Compound, Case, Theory, Remark, Result
gas-phase reaction Sn(OEt)2 → Sn(OH)(OEt) + C2H4, -, PBE0-D3(BJ), not checked against measurements, reaction enthalpy ΔH_r at T = 298 K 66.2 kJ/mol; entropy of reaction at 298 K and 1 bar 160 J/(mol K)
gas-phase reaction WCl5 + Si(OCH3)(OSiH3)3 → W(OSi(OSiH3)3)Cl4 + CH3Cl, second reactant: a molecular model of a methoxy group; surface modeled: silica, r2SCAN-D4//ωB97X-D3(BJ), not checked against measurements; strong spin-orbit coupling is left out, enthalpy change of the reaction at 298 K -66.3 kJ/mol
the gas-phase reaction Be(NEt2)2 → BeH(NEt2) + EtN=CHMe, -, PBE0-D3(BJ), not checked against measurements, reaction enthalpy ΔH_r at T = 298 K 179.5 kJ/mol; entropy of reaction at 298 K and 1 bar 176 J/(mol K)
gas-phase reaction MoO2Br2 + SiH(NH2)3 → MoH(O)2Br + SiBr(NH2)3, second reactant: a molecular model of a hydride on nitride; surface modeled: silicon nitride, CCSD(T)//ωB97X-D3(BJ), not checked against measurements, enthalpy change of the reaction at 298 K 28.4 kJ/mol